Computed values

crystal	symmetry	system	functional	work function [eV]
InAu2Zr3 (101) surface	P4/mmm	12.0 Å slab	HSEsol	3.92
Sn2PdMg2 (001) surface	I41/amd	19.6 Å slab	vdW-DF2	3.74
SrAu2AgAl2	-	(11-20) film, about 9 Å thick, with Mg for the outermost Ag	r²SCAN	3.85
Ru5V7 (010) surface	Cmmm	18.9 Å slab	HISS	4.84